{"formula": "TaMo3Se6Te2", "sg": "P1", "xc": "HSE12s", "average DOS within approximately ±0.4 eV of the Fermi level [states/eV per atom]": 0.314}
{"formula": "Ti2Se (titanium selenide)", "sg": "#12", "xc": "r²SCAN", "average DOS within approximately ±0.4 eV of the Fermi level [states/eV per atom]": 0.860}
{"formula": "Zr5Ge3O", "sg": "P-31m", "xc": "SCAN", "average DOS within approximately ±0.4 eV of the Fermi level [states/eV per atom]": 0.410}
{"formula": "Nb-Ru-Co-Ag compound NbRuCoAg", "sg": "#47", "case": "substitutional Pt impurity at the Ru site, 12.5% Pt substitution", "xc": "r²SCAN", "average DOS within approximately ±0.4 eV of the Fermi level [states/eV per atom]": 0.605, "spin polarisation of the electronic states near the Fermi level [%]": -7.59, "net μ_spin per cell [Bohr magnetons]": 8.36, "maximum spin magnetic moment on a single atom [Bohr magnetons]": 1.602}
{"formula": "WSn3S4Se4", "sg": "#160", "case": "substitutional Cl impurity at the S site (next to 3 Sn), sublattice concentration 1/8", "xc": "HISS", "remark": "doubtful: the average over energy may be far from the value at the Fermi level itself, and can even change the other way", "average DOS within approximately ±0.4 eV of the Fermi level [states/eV per atom]": 0.222}
{"formula": "Mg-Ni-Ga compound MgNi6Ga8", "sg": "#148", "xc": "SOGGA", "average DOS within approximately ±0.4 eV of the Fermi level [states/eV per atom]": 0.329}
{"formula": "Cu3SbSe4", "sg": "#215", "case": "substitutional As impurity at the Sb site, sublattice concentration 1/4", "xc": "PBEsol", "average DOS within approximately ±0.4 eV of the Fermi level [states/eV per atom]": 0.456}
{"formula": "La4HfAs5 (lanthanum hafnium arsenide)", "sg": "#79", "case": "substitutional Zn impurity at the As site (next to 2 Hf and 4 La), sublattice concentration 1/15", "xc": "PBEsol", "average DOS within approximately ±0.4 eV of the Fermi level [states/eV per atom]": 0.355}